Calculated properties

According to PBEsol, the (0 1 0) facet of CuHg2InSe4 (Cm) (6.3-Å-thick slab) has a surface formation energy of 0.3 J m⁻². At the r2SCAN level, the (0 1 0) facet of La2PdNiCu (P2_1/m) (8.3-Å-thick slab) shows a computed band gap of 0.0 eV. At the r2SCAN level, ZrPtGe (Pnma) (remark: doubtful: the average over energy may be far from the value at the Fermi level itself, and can even change the other way) shows a density of states within about 0.4 eV of the Fermi energy of 0.240 states/eV per atom. According to LDA, substitutional Sn on the Al site in Al2SiS (I-42d) (1 of 32 replaced) has a computed largest gap near EF of 0.778 eV and a computed energy separation between the highest filled and lowest empty states of 0.000 eV. At the PBEsol level, the (1 0 0) facet of LaPtInGa2 (P4/nmm) (4.4-Å-thick slab) shows a surface formation energy of 1.1 J m⁻². At the SG4 level, TiAu9 (C2/m) (remark: doubtful: it includes the strain energy of another functional's geometry) shows a ΔEf of -0.1 eV per atom. At the PBEsol level, Y3Pd2Cd4 (C2/m) shows an average volume per atom of 22 Å^3/atom. According to r2SCAN, La2Pd3CuAl4 (P-4m2) has a unit cell dimension a of 4.402 Å and a c-axis lattice parameter of 10.08 Å. At the PBEsol level, a neutral missing Ge atom (next to 6 Zr) in HfZrCGe (P-6m2) (32-atom host supercell) shows a density of states within about 0.4 eV of the Fermi energy of 0.409 states/eV per atom. At the HSE12 level, the (001) surface of Ag2Cu3Al (P2/m) (13.1 Å film) (remark: doubtful: it includes the strain energy of another functional's geometry) shows a surface formation energy of 1.1 J m⁻². At the LDA level, substitutional Li on the Ta site in M-YTaO4 (C2/c) (1 of 8 replaced) shows a net spin magnetisation per cell of 1.953 μ_B and a largest local magnetic moment (spin contribution) of 0.619 μ_B. At the r2SCAN+SOC level, a neutral missing Ru atom (site 4 of 4) in TaNbRu4Rh2 (Pmm2) (vs. pure elements, 32 atoms/cell) (remark: doubtful: it includes the strain energy of another functional's geometry) shows an E_form of 2.2 eV. According to PBEsol, quaternary Heusler CrFeCoGe (F-43m) has a second-order elastic constant C12 of 228.4 GPa, a second-order elastic constant C44 of 138.9 GPa, a largest local magnetic moment (spin contribution) of 1.659 μ_B and a VRH Poisson's ratio of 0.375. At the optB88-vdW level, substitutional Cl on the Se site (site 1 of 3) in TaW3S2Se6 (Pmm2) (1 of 12 replaced) shows a density of states within about 0.4 eV of the Fermi energy of 0.273 states/eV per atom. According to PBEsol+SOC, a neutral missing Si atom (site 1 of 3) in TiSi3O8 (Pmmm) (36-atom host supercell) (remark: doubtful: the moment doesn't fit the electron count, so bands are partly filled on this k-mesh) has a net spin magnetisation per cell of 3.333 μ_B, a largest local magnetic moment (spin contribution) of 0.393 μ_B and a maximum on-site orbital magnetic moment (absolute value) of 0.003 μ_B. According to r2SCAN, Mg2Zn3SSe4 (Imm2) has a CBM effective mass of 0.18 mₑ. According to HSE06, substitutional H on the O site (2-fold site) in AgAlO2 (Pna2_1) (1 of 16 replaced) has a substitution energy of 5.1 eV. At the HSE06 level, a neutral missing Cu atom (next to 4 Cu, 4 Mg and 4 Pd) in Mg2Pd3Cu3 (Pmmm) (vs. pure elements, 32 atoms/cell) (remark: doubtful: it includes the strain energy of another functional's geometry) shows an E_form of 0.9 eV. At the PBEsol level, the (010) surface of Ti2Nb3N5 (C2/m) (8.6 Å film) shows a surface formation energy of 1.4 J m⁻². According to HSE06, substitutional Fe on the Ir site in SrIr2Zn (R-3m) (1 of 16 replaced) (remark: doubtful: it includes the strain energy of another functional's geometry) has a substitution energy of 0.0 eV. At the HSE06 level, a neutral Ni-on-La antisite in La2NiTiO6 (R-3) (vs. pure elements, 30 atoms/cell) (remark: not the ground state; doubtful: it includes the strain energy of another functional's geometry) shows an E_form of 9.0 eV. According to PBEsol, substitutional Sn on the Mn site in L12 MnNi3 (Pm-3m) (12.5% Sn doping) has a density of states within about 0.4 eV of the Fermi energy of 1.096 states/eV per atom, a spin polarization ratio near the Fermi energy of 12.87 %, a net spin magnetisation per cell of 33.26 μ_B and a largest local magnetic moment (spin contribution) of 3.186 μ_B. At the HISS level, Fe substituting for Co (site 1 of 2) in NbWCo6 (P-6m2) (1 in 18) shows a density of states within about 0.4 eV of the Fermi energy of 0.330 states/eV per atom. According to HSE06, substitutional Ca on the Ru site in modified-fluorite RuO2 (1 of 8 replaced) has a density of states within about 0.4 eV of the Fermi energy of 0.311 states/eV per atom.